Task: estimate the HSE06 (partly with r2SCAN force constants) + T-matrix and Boltzmann transport result for the Cᵢ defect in c-Si (q = +1, S = 1/2, n_def = 1 × 10²⁰ cm⁻³, no scattering by free electrons or holes) (remark: the same calculation in r2SCAN missed its lab check on dopants that give free carriers; leaves out scattering by the defect's spin or reorientation; from a small supercell, whose images affect the defect strongly).
Answer: relative reduction in κ_ph (300 K) 54 % and defect-induced thermal resistivity at 300 K 6.7 m K/kW

Task: estimate the HSE06 (partly with r2SCAN force constants) + T-matrix and Boltzmann transport result for the Nb(Si) defect in β-Si₃N₄ (charge state +1, free-carrier scattering neglected, defect concentration 1 × 10²⁰ cm⁻³, directionally averaged) (remark: the same calculation in r2SCAN missed its lab check on dopants that give free carriers; the defect's scattering is probably a little low; may not be converged in the phonon mesh; this method makes the pure crystal's conductivity far too high; a defect's relative effect may be much too large).
Answer: relative reduction in κ_ph (300 K) 63 %

Q: What does r2SCAN + T-matrix and Boltzmann transport give for the S(P) defect in zinc blende InP (q = +1, n_def = 1 × 10²⁰ cm⁻³, no scattering by free carriers) (remark: this method missed its lab check on dopants that give free carriers; the defect's scattering is probably a little low)?
A: The relative reduction in κ_ph (300 K) is 29 % and the defect-induced thermal resistivity at 300 K is 6.3 m K/kW.

Task: estimate the r2SCAN + T-matrix and Boltzmann transport result for the Li(Al) defect in wurtzite AlN (charge state 0, 2 unpaired spins, defect concentration 1e20 cm⁻³, isotropic average) (remark: this method missed its lab check; leaves out scattering by the defect's spin or reorientation; the change in the bonds probably reaches beyond the atoms calculated; rough, as its electronic state depends on the k-points).
Answer: relative reduction in κ_ph (300 K) 59 % and defect-induced thermal resistivity at 300 K 4.3 m K/kW

Q: What does HSE06 (partly with r2SCAN force constants) + T-matrix and Boltzmann transport give for the Cd(Si) defect in 4H-SiC (4H, hex. Si site, net charge -2, 1E+20 defects/cc, excl. free-carrier scattering, orientation avg.) (remark: the same calculation in r2SCAN missed its lab check on dopants that give free carriers; the defect's scattering is probably a little low; from a small supercell, whose images affect the defect strongly)?
A: The relative reduction in κ_ph (300 K) is 64 % and the defect-induced thermal resistivity at 300 K is 3.8 m K/kW.

Q: What does PBEsol (partly with r2SCAN force constants) + T-matrix and Boltzmann transport give for the Nᵢ defect in C in Fd3̄m, cubic (q = +1, n_def = 1 × 10²⁰ cm⁻³, no scattering by free carriers) (remark: the same calculation in r2SCAN missed its lab check on dopants that give free carriers; from a small supercell, whose images affect the defect strongly; the force constants are rough)?
A: The relative reduction in κ_ph (300 K) is 71 % and the defect-induced thermal resistivity at 300 K is 1.1 m K/kW.

Q: What does r2SCAN + T-matrix and Boltzmann transport give for the F(N) defect in hexagonal GaN (1×10²⁰ cm⁻³ neutral defects, fluorine relaxed off-site into a vacancy–interstitial-like configuration, averaged over crystal directions) (remark: this method missed its lab check; rough, as an atom is too loosely held to be harmonic)?
A: The relative reduction in κ_ph (300 K) is 68 % and the defect-induced thermal resistivity at 300 K is 9.0 m K/kW.

Q: What does PBEsol (partly with r2SCAN force constants) + T-matrix and Boltzmann transport give for Sb on Ga's site in beta-Ga2O3 in C2/m (octahedral Ga site, charge +2, no free-carrier scattering, 1e20 defects/cm³, averaged over directions) (remark: the same calculation in r2SCAN missed its lab check on dopants that give free carriers; the defect's scattering is probably a little low; probably a little high, from the phonon mesh)?
A: The relative reduction in κ_ph (300 K) is 8.7 % and the defect-induced thermal resistivity at 300 K is 5.6 m K/kW.